[rev-vdW-DF2 on r²SCAN+rVV10 geometries] hydrogenated amorphous silicon carbide (SiC:H) with 42% H (modelled as Si40C44H60), one H2O molecule, at one cell's bottleneck, in a ring of 9 Si and 9 C atoms, centred 1.56 Å from the nearest atom of the undisturbed glass, closest contact H to H 1.46 Å (remark: not checked against measurements; the glass is a bond-switching model; a lower path may be missing): permeation energy barrier ΔE_perm (top of the easiest pathway through the glass, with the free gas as zero) = 1.17 eV, migration barrier from the lowest-energy site to the highest saddle point on the most favorable path through the glass = 1.61 eV